Ag2CdGeSe2Te2 (Fmm2), (110) surface, 15.3 Å film / HSE06 hybrid DFT / VBM depth below vacuum: 5.59 eV
MgPbSe2 (R3m), (11-20) surface, 6.0 Å film / sX-LDA / VBM depth below vacuum: 5.50 eV
Na4InBr5 (I4/m), (001) surface, 12.2 Å film / r²SCAN+rVV10 / VBM depth below vacuum: 5.20 eV
CaMgGe (P4/nmm), (001) surface, 14.6 Å film / DFT-LDA / VBM depth below vacuum: 2.35 eV
Li3As (P6_3/mmc), (0001) surface, 7.8 Å film / PBEsol+D3(BJ) / VBM depth below vacuum: 2.61 eV
BaCuSbSe3 (P2_1/m), (010) surface, 4.1 Å film / HSE06 hybrid DFT / VBM depth below vacuum: 4.84 eV
Co2Ge3O8 (C2/m), (100) surface, 9.5 Å film / r2SCAN meta-GGA (remark: doubtful: the cells may be in different spin or electronic states, so their differences needn't come from the stated change) / VBM depth below vacuum: 4.89 eV
CdZn2Se2Te (P3m1), (11-20) surface, 8.4 Å film / r²SCAN+rVV10 / VBM depth below vacuum: 5.81 eV
Mg2Cd3S4Te (R3m), (11-20) surface, 8.3 Å film / r²SCAN+rVV10 / VBM depth below vacuum: 6.01 eV
Cu2GeS3 (Cmc2_1), (100) surface, 11.0 Å film / HSE06 hybrid DFT / VBM depth below vacuum: 5.74 eV
BiRhBr6, neutral vacant Bi site (Va_Bi) in a sheet, 32-atom cell / r2SCAN meta-GGA / VBM depth below vacuum: 6.77 eV
ordered Mg0.5Hg0.5S, (010) surface slab, about 9 Å thick (on the ordered crystal's own axes), with Pb for the outermost Hg / DFT-LDA / VBM depth below vacuum: 6.42 eV
InSbO3 (R-3), 2D sheet, 2 layers / r²SCAN+D3(BJ) / VBM depth below vacuum: 5.75 eV
YTaO4 (I4_1md), (110) surface, 12.2 Å film / GGA-PBEsol / VBM depth below vacuum: 7.11 eV
Ge2Si5C (Cm), (010) surface, 9.2 Å film / HSE06 hybrid DFT / VBM depth below vacuum: 5.00 eV
RbAlS2 (Ama2), (110) surface, 13.1 Å film / N12 / VBM depth below vacuum: 5.06 eV
Na6OTe2 (P-3m1), (10-10) surface, 11.8 Å film / HSE06 hybrid DFT / VBM depth below vacuum: 4.93 eV
Mn2AlO6, (10-10) surface slab, about 8 Å thick (on the ordered crystal's own axes), with Fe for the outermost Mn / HSE06 hybrid DFT (remark: doubtful) / VBM depth below vacuum: 7.48 eV
Rb2MgCl2Br2 (I4/mmm), (100) surface, 7.5 Å film / r2SCAN meta-GGA / VBM depth below vacuum: 5.87 eV
LuPO4 (I41/a), (001) surface, 11.0 Å film / GGA-PBEsol / VBM depth below vacuum: 7.30 eV
Ba2Au2Sn (Immm), (100) surface, 4.8 Å film / DFT-LDA / VBM depth below vacuum: 2.39 eV
ordered Cd0.75Hg0.25Se0.25Te0.75 (Cm), (010) surface, 4.5 Å film / HSE06 hybrid DFT / VBM depth below vacuum: 5.86 eV
CsAuTe (Pmma), (001) surface, 14.5 Å film / PBEsol+D3(BJ) / VBM depth below vacuum: 3.03 eV
Ag3AsSe4 (Pmn21), (100) surface, 4.0 Å film / r2SCAN meta-GGA / VBM depth below vacuum: 5.43 eV
Ba2CaF6 (Immm), (010) surface, 5.9 Å film / r2SCAN meta-GGA / VBM depth below vacuum: 8.24 eV
CoTeI, 2D sheet / r2SCAN meta-GGA / VBM depth below vacuum: 5.23 eV
BiSb3Se4Te2 (Cm), sheet, 3 layers / rVV10 (remark: doubtful) / VBM depth below vacuum: 5.43 eV
LaFI2, sheet / DFT-LDA / VBM depth below vacuum: 6.67 eV
KTlAu2Te2 (P-3m1), (11-20) surface, 9.3 Å film / HSE06 hybrid DFT / VBM depth below vacuum: 4.86 eV
Sn2HfF8, neutral vacant Sn site (Va_Sn) in a sheet, 33-atom cell / GGA-PBEsol / VBM depth below vacuum: 7.25 eV
BiSbSeTe2 (R-3m), 2D sheet, 1 layer / rev-vdW-DF2 (remark: doubtful) / VBM depth below vacuum: 5.33 eV
ordered W0.5Mo0.5S0.5Se1.5 (Pmc2_1), 2D sheet, 1 layer / HSE06+D3 (remark: doubtful) / VBM depth below vacuum: 5.90 eV